Calculated properties

We ran DFT (PBEsol) on the (10-10) surface of hcp Cd (P63/mmc) (15.2 Å film) and found that its surface energy is 0.5 J/m². Measurements on Cd (phase not stated) find a mean surface energy of 0.67 J/m² (573 K).

We ran DFT (PBEsol) on monoclinic HfN4NbTi2(010) (No. 12) (slab thickness = 7.6 Å) and found that its surface energy is 2.9 J/m².

We ran PET-OMAD-S (machine-learned potential) on tetragonal BrClCsTl(110) (No. 99) (slab thickness = 3.4 Å) and found that its surface energy is 0.1 J/m².

When orthorhombic zinc(II) chloride(100) (slab thickness = 12.8 Å) is calculated with PET-MAD-S 1.6 (machine-learned potential), the surface energy is 0.3 J/m².

We ran r2SCAN meta-GGA on cubic PdSnTh(110) (No. 216) (slab thickness = 7.1 Å) and found that its surface energy is 1.4 J/m².

We ran PET-MAD-S 1.6 (machine-learned potential) on gamma-caesium lead bromide(010) (slab thickness = 7.0 Å) and found that its surface energy is 0.2 J/m².

When 2H-copper(I) gallium oxide(11-20) (No. 194) (slab thickness = 7.6 Å) is calculated with DFT (PBE), the surface energy is 0.9 J/m².

When tetragonal AsCoLi(001) (No. 129) (slab thickness = 12.1 Å) is calculated with DFT (PBEsol), the surface energy is 0.4 J/m².

When tetragonal C2Hf3N(110) (No. 139) (slab thickness = 6.9 Å) is calculated with PET-OMat-S (machine-learned potential), the surface energy is 1.6 J/m².

We ran DFT (PBE) on tetragonal CuLiO(110) (No. 139) (slab thickness = 6.0 Å) and found that its surface energy is 0.3 J/m².

We ran DFT (PBEsol) on orthorhombic S5Ta2(010) (No. 59) (slab thickness = 14.6 Å) and found that its surface energy is 0.6 J/m².

We ran MACE-MPA-0 (machine-learned potential) on the (010) surface of Co9Cu (Amm2) (18.8 Å film) and found that its surface energy is 2.7 J/m².

When the (100) surface of LiSbTe2 (P-421m) (3.7 Å film) is calculated with SevenNet-0 (machine-learned potential), the surface energy is 0.2 J/m².

When wurtzite magnesium selenide(11-20) (No. 186) (slab thickness = 6.3 Å) is calculated with PET-OMat-S (machine-learned potential), the surface energy is 0.4 J/m².

We ran PET-OMat-S (machine-learned potential) on the (100) surface of TiO2-II (Pbcn) (9.1 Å film) and found that its surface energy is 1.1 J/m². In the lab, TiO2 (rutile, P42/mnm) shows a mean surface energy of 2.2 J/m² (anhydrous surface).

We ran EAM (force field) on CrB-type NiZr(010) (slab thickness = 9.9 Å) and found that its surface energy is 2.0 J/m².

When tetragonal GaLi2PTe(110) (No. 123) (slab thickness = 5.0 Å) is calculated with PET-OMAD-S (machine-learned potential), the surface energy is 0.4 J/m².

We ran WC on monoclinic ordered W0.5Mo0.5GeSi(100) (No. 12) (slab thickness = 12.0 Å) (remark: doubtful: it includes the strain energy of another functional's geometry) and found that its surface energy is 2.1 J/m².

When the (100) surface of HgZn2SeTe2 (Imm2) (8.6 Å film) is calculated with PET-MAD-S 1.6 (machine-learned potential), the surface energy is 0.3 J/m².

When orthorhombic Ag2O2Pd(100) (No. 71) (slab thickness = 9.2 Å) is calculated with LAK (remark: doubtful: it includes the strain energy of another functional's geometry), the surface energy is 1.2 J/m².

When rhombohedral AlGaO3(0001) (No. 148) (slab thickness = 17.7 Å) is calculated with DFT (PBEsol), the surface energy is 1.1 J/m².

We ran DFT-LDA on orthorhombic strontium monosilicide(100) (No. 63) (slab thickness = 9.4 Å) and found that its surface energy is 1.0 J/m².

When tetragonal ordered Cd0.2Zn0.8Se(100) (No. 119) (slab thickness = 4.1 Å) is calculated with SevenNet-l3i5 (machine-learned potential), the surface energy is 0.3 J/m².

We ran PBE+D3 on beta-trisilicon tetranitride(0001) (slab thickness = 5.9 Å) (remark: doubtful: it includes the strain energy of another functional's geometry) and found that its surface energy is 2.8 J/m². Experimentally, Si3N4 (phase not stated) has a mean surface energy of 1.8 J/m² (clean powder surface).

When trigonal ordered W0.5Mo0.5C(10-10) (No. 164) (slab thickness = 10.1 Å) is calculated with PET-OMat-S (machine-learned potential), the surface energy is 2.2 J/m².

When rhombohedral CuTa(11-20) (No. 166) (slab thickness = 9.7 Å) is calculated with ADP (force field), the surface energy is 2.2 J/m².

We ran DFT (PBE) on trigonal Au2Cu(0001) (No. 164) (slab thickness = 19.9 Å) (remark: doubtful: it includes the strain energy of another functional's geometry) and found that its surface energy is 0.5 J/m².

We ran PET-OMat-S (machine-learned potential) on vacancy-ordered double perovskite dicesium tin hexaiodide(111) (slab thickness = 7.0 Å) and found that its surface energy is 0.0 J/m².

We ran revPBE on rhombohedral AgCo(11-20) (No. 166) (slab thickness = 6.8 Å) (remark: doubtful: it includes the strain energy of another functional's geometry) and found that its surface energy is 1.1 J/m².

We ran DFT (PBEsol) on orthorhombic cobalt monoboride(100) (No. 62) (slab thickness = 7.6 Å) and found that its surface energy is 3.5 J/m².

We ran DFT (PBEsol) on tetragonal Al2CuNi(110) (No. 123) (slab thickness = 4.1 Å) and found that its surface energy is 1.5 J/m².

We ran DFT (PBE) on orthorhombic Al2As3Ga(010) (No. 44) (slab thickness = 12.2 Å) and found that its surface energy is 0.7 J/m².